First-principles data

According to one-shot HSE06 on r2SCAN+rVV10 orbitals and geometries, a Pca2_1 HfO<sub>2</sub> (001) slab in vacuum (6 cation layers) (bulk P ∥ c, 2 H<sub>2</sub>O/face taken up in a 26 Å² cell, P+ and P− faces as cut) (remark: the same calculation in r2SCAN+rVV10 missed its lab check; the film left that phase as it relaxed, and what it became depends on the search; rough, as the bare film leaves this phase) has a reaction energy per H<sub>2</sub>O taken up by the bare film (negative if exothermic) of -1.205 eV.
At the r2SCAN+rVV10 level, a Pca2_1 ZrO<sub>2</sub> (011) slab in vacuum (8 cation layers) (polar axis [001], H<sub>2</sub>O-covered surfaces (3 H<sub>2</sub>O/38 Å² each)) (remark: this method missed its lab check; includes the effect of the field from its faces' net charge; rough, as the bare film leaves this phase) shows a reaction energy per H<sub>2</sub>O taken up by the bare film (negative if exothermic) of -1.202 eV.
At the r2SCAN on r2SCAN+rVV10 geometries level, a substrate-free Hf<sub>0.5</sub>Zr<sub>0.5</sub>O<sub>2</sub> film 4 cation layers thick, cut parallel to the (110) plane of the tetragonal P42/nmc crystal (Miller indices referred to a 3.6 × 3.6 × 5.2 Å cell, alternating Hf and Zr planes, 2 O each replaced by 2 F per surface per 26 Å² cell) (remark: not checked against measurements; the film left that phase as it relaxed, and what it became depends on the search; the bare film was held to its symmetry) shows an E(products) − E(reactants) per O replaced by 2 F when the clean slab reacts with HF and liberates H<sub>2</sub>O of -3.144 eV.